First-principles data

With r2SCAN+rVV10 with HSE06 band edges, we obtain for interstitial Al in AlSb (F-43m) (in the growth that favours it most) a defect formation enthalpy with the Fermi energy at midgap of 2.18 eV.

With HSE06, we obtain for the (100) surface of CaY2S4 (Pnma) (ending in half a plane of S over half a plane of S, Y, Ca, Y, S, S, S, S, Y, Ca, Y and 2 S, from the bulk band edges) a conduction band minimum below the vacuum level of 4.34 eV.

Calculations on a tetragonal ZrGeO₄(110) slab (I4₁/amd) (outermost layer 2 O, subsurface ZrGe, from the bulk band edges) with HSE06 yield a conduction band minimum below the vacuum level of 2.90 eV.

Calculations on La on Sr's site in Sr7Hf(BO3)6 (R-3) (site 3a at 0 0 0, in the growth that favours it most) with r2SCAN with HSE06 band edges (remark: further charges may be stable) yield a formation energy in the +1 charge state with the Fermi level at the valence band maximum of -3.55 eV.

With r2SCAN+rVV10, we obtain for CrTeSe (P21/m) a net magnetisation M of the isolated layer of 2.59 μB per formula unit, a geometric thickness of one layer (without vdW radii) of 3.39 angstrom, a layer-to-layer distance in the crystal of 5.90 angstrom and a distance of closest approach between atoms of different layers of 3.59 angstrom.

With r2SCAN with HSE06 band edges, we obtain for N on O's site in Mg2(SeO3)F2 (Pnma) (site 4c at 0.16 0.25 0.1) a number of unpaired electrons (q = +1) of 0.00, a number of unpaired electrons (q = 0) of 1 and a number of unpaired electrons (q = -1) of 0.00.

Calculations on a tetragonal In₄As₃Te(101) slab (I4̄2m) (outermost layer In, subsurface As) with r2SCAN+rVV10 yield a WF of 4.05 eV.

With r2SCAN+rVV10, we obtain for a tetragonal Mg₄Te₃Se(001) slab (P4̄m2) (outermost layer a half layer of Mg, subsurface Te, Mg and Se and, on the other side, outermost layer a half layer of Mg, subsurface Te, Mg, Te, Mg and Se) an average surface energy of 0.69 J/m^2, a filled surface-state position with respect to the VB maximum of 0.86 eV and a directionally averaged mean tensile surface stress f of -0.5 N/m.

With r2SCAN, we obtain for a tetragonal Sr₂CoO₄(001) slab (I4/mmm) (outermost layer O, subsurface Sr) a sphere-integrated magnetisation of the outermost cobalt atoms of 1.71 μ_B.

Calculations on Cr and Fe on each other's sites in Sc2CrFe3 (P63/mmc) (charge: 0) with r2SCAN yield a formation energy of a close antisite pair of -0.12 eV.

With r2SCAN, we obtain for the (100) surface of V5Si3 (I4/mcm) (ending in V over Si) a scalar surface stress ½ Tr f (positive if tensile) of 3.1 N/m.

With r2SCAN, we obtain for a hexagonal LuCuIn(101̄0) slab (P6̄2m) (outermost layer a half layer of LuCuIn, subsurface In) an outward shift δz of outer Cu atoms with respect to mid-slab of -0.18 angstrom, an outward shift δz of outer Lu atoms with respect to mid-slab of -0.29 angstrom and an outward shift δz of outer In atoms with respect to mid-slab of 0.16 angstrom.

With r2SCAN, we obtain for an orthorhombic CaLaAl₃O₇(100) slab (Cmm2) (outermost layer a half layer of O, subsurface AlO, from the bulk band edges) a VBM depth below vacuum of 6.58 eV.

With r2SCAN with HSE06 band edges, we obtain for Al on the Ti site (Al_Ti) in tetragonal Rb₂Cu₂TiS₄ (P4₂/mcm) (remark: further charges may be stable) an acceptor ionization energy (0/1−) of 0.90 eV and an Ec − ε(0/1−) of 1.73 eV.

Calculations on a hexagonal SrInAsO(112̄0) slab (P6₃mc) (outermost layer SrInAsO, subsurface SrInAsO, from the bulk band edges) with HSE06 yield a conduction band minimum below the vacuum level of 2.81 eV.

With r2SCAN, we obtain for the (10-10) surface of Sc6FeTe2 (P-62m) (ending in Sc over Te) a surface energy per unit area of 0.79 J/m^2.

With r2SCAN, we obtain for a rhombohedral Sc₃C(011̄2) slab (R3̄m) (outermost layer Sc, subsurface ScC) a scalar surface stress ½ Tr f (positive if tensile) of 1.2 N/m.

Calculations on an orthorhombic Tb₂Ni₂In(010) slab (Cmmm) (outermost layer a half layer of In, subsurface Tb) with r2SCAN yield an outward shift δz of outer In atoms with respect to mid-slab of -0.14 angstrom.

With r2SCAN, we obtain for a Ca–Hf defect pair (Ca_Y–Hf_Y) in C-type Y₂O₃ an association energy for Ca_Y′ + Hf_Y• → (Ca_Y–Hf_Y)× (positive = bound) of 0.37 eV and an association energy for Ca_Y′ + Hf_Y× → (Ca_Y–Hf_Y)′ (positive = bound) of 0.15 eV.

With r2SCAN, we obtain for an orthorhombic SrSi₆(110) slab (Cmcm) (outermost layer 2 Si, subsurface Sr) a surface energy per unit area of 0.66 J/m^2.

With r2SCAN, we obtain for a hexagonal Hf₅Ge₃(0001) slab (P6₃/mcm) (outermost layer a half layer of Hf, subsurface Hf₃Ge₃) a scalar surface stress ½ Tr f (positive if tensile) of 2.2 N/m.

With HSE06, we obtain for a tetragonal TlSn₂Br₅(001) slab (I4/mcm) (outermost layer a half layer of Tl, subsurface 2 Br, from the bulk band edges) a conduction band minimum below the vacuum level of 3.20 eV.

Calculations on a native Ba interstitial (Baᵢ) in orthorhombic BaThBr₆ (Pmma) with DD-RSH-CAM (remark: further charges may be stable) yield an ε(2+/1+) − Ev of 4.44 eV and an Ec − ε(2+/1+) of 0.63 eV.

Calculations on a Hg-site vacancy (V_Hg) in α-HgS with r2SCAN+rVV10 with HSE06 band edges yield an ε(2+/0) − Ev of 0.85 eV, an Ec − ε(2+/0) of 1.36 eV, an ε(0/2−) − Ev of 0.92 eV and an Ec − ε(0/2−) of 1.29 eV.